At the r²SCAN+U level, LuNiF6 [C2/m] shows an electron density of states mass of 1.2 m_e, an effective density of conduction states at 300 K of 3.2e+19 per cm³, a distance to the conduction bottom of the other spin of 1.61 eV, a hole mass of 1.4 m_e, a hole density of states mass of 3.1 m_e and an effective density of valence states at 300 K of 1.4e+20 per cm³.